[detailed balance with unit sticking on optB88-vdW//rev-vdW-DF2] Al(EtCp)Cl2 adsorbed on Al/Ru-terminated RuAl(110) (remark: the same calculation in rev-vdW-DF2 missed its lab check on binding energies; an adsorbate's ring lies on the surface, and has nearly left its metal): log10 of the desorption rate constant in s⁻¹ (200 °C) = -16.0, log10 of the desorption rate constant in s⁻¹ (300 °C) = -9.8, log10 of the desorption rate constant in s⁻¹ (400 °C) = -5.5
[r2SCAN+rVV10] layered hexagonal AlN co-doped with 8.33 cat% Mg and 8.33 cat% Zr, held flat, wz (0001) in-plane lattice, ε∥ = +1%, 1 SQS, Al₄₀Mg₄Zr₄N₄₈ (remark: not checked against measurements): lattice constant a = 3.206 Å, lattice constant c = 4.436 Å
[r²SCAN] amorphous In-Ga-O with In:Ga = 2:1, O atom (bonded to 1 In and 2 Ga at 1.85 to 2.15 Å), quenched, defect-free, sample ID 3 (remark: such values missed their lab check; a learned potential made the glass): quadrupole coupling C_Q of ¹⁷O = 3.06 MHz, field-gradient asymmetry η = 0.75
[r2SCAN with half a core hole] amorphous oxide with a metal composition of In:Ga:Zn = 1:3:2, random O atom, pristine (remark: such values missed their lab check; a learned potential made the glass): centroid of the O K-edge absorption (over 528 to 548 eV, with 1 eV broadening, calibrated to ZnO's measured peak, mean over 64 sites) = 539.06 eV, centroid of the O K-edge absorption (over 528 to 548 eV, with 1 eV broadening, calibrated to ZnO's measured peak, lowest of 64 sites) = 538.43 eV, centroid of the O K-edge absorption (over 528 to 548 eV, with 1 eV broadening, calibrated to ZnO's measured peak, highest of 64 sites) = 539.71 eV, scatter (1σ) of the centroid of the O K-edge absorption (over 64 sites) = 0.28 eV, centroid of the O K-edge absorption (over 528 to 548 eV, with 1 eV broadening, calibrated to ZnO's measured peak, mean over the 17 sites where it's bonded to 2 Ga and 1 Zn) = 539.18 eV, centroid of the O K-edge absorption (over 528 to 548 eV, with 1 eV broadening, calibrated to ZnO's measured peak, mean over the 7 sites where it's bonded to 3 Ga) = 539.27 eV
[PBEsol on r2SCAN geometries] RhAl (space group Pm3̄m), vacancy-mediated migration of germanium, on the Al sublattice, in a pair with one Al vacancy (remark: not checked against measurements): solute-vacancy binding energy (positive if they attract) = 0.38 eV
[r²SCAN] V_O–F complex near the interface of Al₂O₃ with As-terminated In₀.₅Ga₀.₅As(001), 1.8 Å inside the amorphous Al₂O₃ layer from interface 1, the top As-terminated (001) In₀.₅Ga₀.₅As face (remark: one site in one model; not checked against measurements): binding energy (positive if bound) relative to a free F atom (charge 0 before and after) = 6.05 eV, binding energy (positive if bound) relative to a free F atom (charge -1 before and after) = 6.71 eV, binding energy (positive if bound) relative to a free F atom (Fermi level at the VBM of In0.5Ga0.5As) = 6.27 eV, binding energy (positive if bound) relative to a free F atom (Fermi level at mid-gap of In0.5Ga0.5As) = 6.17 eV, binding energy (positive if bound) relative to a free F atom (Fermi level at the CBM of In0.5Ga0.5As) = 6.08 eV
[r2SCAN+rVV10] β-Si₃N₄(101̄0) with 4.5 NH₂ and 4.5 NH per nm², after replacing 3.0 NH₂ per nm² by F, 1.32 nm² surface cell: mean Bader charge (added F bonded to 1 Si) = -0.88 e, mean F-Si bond length (added F bonded to 1 Si) = 1.603 Å
[ωB97X-D3(BJ)] gaseous Ti(GeH3)(NMe2)3⁻, doublet, anion of: tris(dimethylamido)(germyl)titanium: lowest Hirshfeld spin population on one dimethylamido ligand = 0.02, highest Hirshfeld spin population on one dimethylamido ligand = 0.03
[r²SCAN] rock salt MgO, F_O-Ti_Mg pair, lowest-energy structure taken separately for each charge (remark: the pair may not be bound; not checked against measurements): relaxation volume (charge +2, Fermi level at the valence band top) = 6.3 Å³, relaxation volume (charge +2, Fermi level at the conduction band bottom) = 25.9 Å³
[r2SCAN with half a core hole] amorphous In-Ga-Zn oxide (In:Ga:Zn = 2:3:1), O atom (neighbours Zn at 1.89 Å (which has 4 O), In at 2.04 Å (4 O), In at 2.20 Å (6 O)), defect-free, quenched sample 3, 1 eV broadening, energy scale calibrated to ZnO's measured peak (remark: such values missed their lab check; a learned potential made the glass): onset of the O K-edge absorption (where the cross-section reaches 0.25 Mb) = 530.44 eV, centroid of the O K-edge absorption (over 528 to 548 eV) = 538.58 eV, peak energy of the O K-edge absorption (1st of 3 peaks) = 532.4 eV, peak energy of the O K-edge absorption (2nd of 3 peaks) = 536.6 eV, peak energy of the O K-edge absorption (3rd of 3 peaks) = 542.2 eV
[r²SCAN] single H trapped at an O vacancy in amorphous In–W–O with an In:W cation ratio of 14:1 (remark: a learned potential made the glass; not checked against measurements; only 6 of 12 sites gave a value): standard deviation over sites of the reaction energy per H of filling the vacancy from H2 gas (charge +2 when empty and +1 when filled, Fermi level at the conduction band minimum) = 0.20 eV
[DD-RSH-CAM] CuAu-ordered GaAlAs2 (space group P-4m2), Ir on Ga's site, an ordered alloy (remark: spin-orbit coupling matters here, and is left out; less sure for a partly filled d or f shell; a charge may not be stable): transition level above valence band (+2/+1) = 0.24 eV, transition level below conduction band (+2/+1) = 1.78 eV, transition level above valence band (-1/-2) = 1.94 eV, transition level below conduction band (-1/-2) = 0.08 eV
[LAK on r2SCAN geometries] amorphous In-Ga-Zn oxide (In:Ga:Zn = 1:3:6), H atom (neighbours Zn at 1.75 Å (which has 3 O), In at 1.91 Å (5 O); nearest O at 2.40 and 2.52 Å) at an O vacancy holding two H (charge 0; as two H on metals; the missing O was bonded to 1 Ga and 3 Zn; nearest metals Ga at 1.6 Å, Zn at 2.1 Å, Zn at 2.2 Å, Zn at 2.7 Å and Zn at 3.4 Å) (remark: such values missed their lab check, which had only other elements; a learned potential made the glass; the sign means little, as η is near 1): quadrupole coupling C_Q of ²H = -0.033 MHz, field-gradient asymmetry η = 1
[rev-vdW-DF2] gaseous Bi2(Et)4 in the saturated vapor over solid Bi2(Et)4, molecular crystal, sp. gr. P21/c, Z(primitive) = 2 (remark: this method missed its lab check on differences between like compounds; melting and decomposition are ignored; this method overstates metal-organics' vapor pressures, on average over tenfold; this functional's sublimation energies depend on the pseudopotentials): mole fraction (at the temperature where the vapor pressure is 1 Torr) = 1
[ωB97M-V/SMD//B3LYP-D4] aqueous oxidation of the Si-H bond of Si(SiH₃)₂(OH)-H (a cluster model of silicon) by H₂O₂ with HCl, microsolvated by 3 additional waters, 1 M etchant with its components preassociated, oxidation via a stepwise route (remark: this method missed its lab check): Gibbs energy barrier at 25 °C (largest rise from the reactants or any minimum reached first) = 104.8 kJ/mol, log10 of the Eyring rate per bond in s⁻¹ (25 °C, 1 mol/L of preassociated etchant) = -5.6
[rev-vdW-DF2] reaction Cu(hfac)(vtms)* → Cu(hfac)* + vtms* on Al/Cu-terminated θ-CuAl2(101), hfac: hexafluoroacetylacetonate, vtms: vinyltrimethylsilane, SiC5H12 (remark: this method missed its lab check): activation barrier from the adsorbed reactant = 0.24 eV, energy of the transition state relative to the gas-phase reactant = -1.91 eV
[r2SCAN+rVV10] W/o-Hf₀.₅Zr₀.₅O₂/W stack in short circuit ((001)-oriented Pca2_1 film, (110)-oriented metal), 8 cation planes thick, ordered alloy, bcc W strained to fit the film, abrupt single-domain model, polarization counted from cubic fluorite, with Nb in place of the metal of the electrode's first plane at its top interface, polarized away from the top interface, at the interface that the polarization points toward (remark: not checked against measurements): areal density of contacts from the film's O to the electrode's W = 8.8 per nm², shortest length of contacts from the film's O to the electrode's W = 2.03 Å, mean length of contacts from the film's O to the electrode's W = 2.10 Å, areal density of contacts from the film's Zr to the electrode's W = 15.1 per nm², shortest length of contacts from the film's Zr to the electrode's W = 2.80 Å, mean length of contacts from the film's Zr to the electrode's W = 3.25 Å
[HSE06] wurtzite GaN (space group P63mc), Cd on Ga's site next to P on N's site, charge 0, spin 1/2, about Cs symmetry, nucleus: P with 3 Ga at 2.22 to 2.23 Å and 1 Cd at 2.42 Å, part of the defect and with the most spin: net spin on the atom (in its Voronoi cell) = 0.496 electrons, net s spin on the atom (in its PAW sphere) = 0.011 electrons, net p spin on the atom (in its PAW sphere) = 0.300 electrons
[RPBE//r2SCAN+rVV10] hydroxylated α-cristobalite SiO₂(101) (4.9 OH/nm², single silanols), etch step (*O)TiF3 + HF(g) + H2O(g) → *OH + H2O(g) + TiF4(g) (HF breaking the last Ti-O back bond, with H2O as the proton's relay; once the site has reacted with 2 HF; Ti in place of the reacting Si atom; the site also has a dative bond to *OH), 1.63 nm² surface cell (remark: r2SCAN+rVV10 missed its lab check on barriers; a higher saddle may lie on the way; the saddle covers only a later part of the step; the saddle covers only part of the step): reverse barrier (from the adsorbed products) = 1.63 eV
[r2SCAN on r2SCAN+rVV10 geometries] hydroxylated monoclinic ZrO₂ (1̄11) facet with 4.5 μ-OH groups per nm², O atom (in C9H17N2O3Zr; bonded to H and O; accepting an H bond from O, donating an H bond to O) of the adsorbed product of the step O-Zr(C5H5)(NMe2)2* + O3 → O-Zr(C5H5)(NMe2)(NMeCH2-OOOH)* (earlier: ZrCp(NMe2)3 binds at O-H and loses NMe2 as HNMe2), 0.75 nm⁻² coverage (remark: the product may have lower forms; less sure, as electrons probably drifted into a level that the hole pulls down): Bader charge of O (with the core hole, counting its charge) = -0.39 e, adsorbate's gain of Bader electrons with the core hole (which overstates the charge transfer) = 0.22
[optB86b-vdW] bilayer of H-WSTe (S-W-Te from the bottom) on H-WSTe (Te-W-S from the bottom) in AbA BcB stacking, site letters run upward through the stack, cations lowercase and anions uppercase (remark: not checked against measurements): calculated band gap = 0.46 eV
[r²SCAN] Mo₂C (space group Pbcn), osmium impurity atoms dissolved, element-rich limits at μi = μi(pure element) or where a vacancy formation energy reaches zero, other compounds neglected (remark: this method missed its lab check): equilibrium activation energy of diffusion by Mo vacancies, from its most stable site (Mo-rich) = 4.97 eV, equilibrium activation energy of diffusion by Mo vacancies, from its most stable site (C-rich) = 4.72 eV
[r2SCAN+rVV10] yttrium and vanadium co-doped tetragonal-phase HfO₂ (P42/nmc), at 3.12% and 3.12% of cation sites, respectively, stress-free, Hf₃₀YVO₆₄ SQS supercell, one configuration (remark: this method missed its lab check; the tetragonal cell is distorted, and is tetragonal only on average; the cell is held, and may deform if free; linear only in small fields): mean static permittivity (at fixed strain) = 35.5, lowest principal static permittivity (at fixed strain) = 19.1, middle principal static permittivity (at fixed strain) = 38.6, highest principal static permittivity (at fixed strain) = 48.8
[transition-state theory on r2SCAN+rVV10] iridium adatom on aluminum (110) (remark: this method missed its lab check on barriers; the adatom is metastable, as it's lower once it enters or rearranges the surface; the prefactor is assumed, and may be tenfold off): rate per path of hopping in the second easiest direction (25 °C) = 7.5e-25 s⁻¹, rate per path of hopping in the second easiest direction (100 °C) = 2.5e-17 s⁻¹, rate per path of hopping in the second easiest direction (250 °C) = 1e-08 s⁻¹, rate per path of hopping in the second easiest direction (400 °C) = 0.00062 s⁻¹